A sheet of TiV2Se6 (C2/m) (1 layer) was studied in LDA, where its net magnetization equals 0.2 Bohr magnetons per atom.

Within LDA, Ba1 Ga1 Li1 P2 (C2/m, no. 12) is found to have a calculated band gap Eg of 0.5 eV.